DFT results

[r2SCAN + Landauer transport] Co at the (11-21)[1-100] symmetric tilt boundary in hexagonal close-packed Ru, replacing Ru, 1.19 solute atoms per nm² (remark: this method missed its lab check on pure metals' clean boundaries; what a magnetic solute adds depends strongly on the functional; the functionals differ on the solute's moment; may not be converged): specific resistance, ↑ spin channel only = 0.900 fΩ m², RA_↓ = 0.824 fΩ m²
[r2SCAN+rVV10] bare Cu(111), reaction Hf(MeCp)2Me(OMe) → Hf(MeCp)2(OMe)* + Me* (Hf(MeCp)2Me(OMe) = methoxo(methyl)bis(methylcyclopentadienyl)hafnium) at a full inhibitor layer of 3-hexyne (bound by hexyne → C6H9* + ½ H2; 2.7 per nm²), 1.48 nm² cell (remark: an unconfirmed saddle; the inhibitors move aside, over an unknown barrier): reacting Hf···C separation at the transition state = 3.44 Å, reacting C···Cu separation at the transition state = 2.11 Å
[PBE0-D3(BJ)//ωB97X-D3(BJ)] gaseous TiCl2Br2, name: dibromodichlorotitanium (remark: not checked against measurements): adiabatic IP = 10.31 eV, vertical electron affinity = 2.40 eV, EA (adiabatic) = 2.91 eV, anion VDE = 3.29 eV
[RPBE//rev-vdW-DF2] SiI₂* ⟶ SiI* + I* at the Ni-terminated (100) facet of δ-phase Ni₂Si (lattice constants b < a < c) (remark: a bond is so stretched that an adsorbate may be little more than its pieces; the saddle has no imaginary mode on a rigid slab; the top lies below the separated reactants or products): activation barrier relative to the adsorbed reactant = -0.02 eV